First-principles data

| Crystal | Case | Theory | Remark | Back-bond strength as mean ICOHP before modification, Nb–Nb bonds that stay intact at surface Nb bonding to 1 added N [eV] | Back-bond strength as mean ICOHP after modification, intact Nb–Nb bonds of surface Nb bonded to 1 added N [eV] |
|---|---|---|---|---|---|
| Nb(110) surface carrying 4.3 adsorbed nitrogen atoms per nm², with no termination before adsorption | lateral cell area of 0.92 nm² | r²SCAN+rVV10 | from a provisional projection | -1.94 | -1.72 |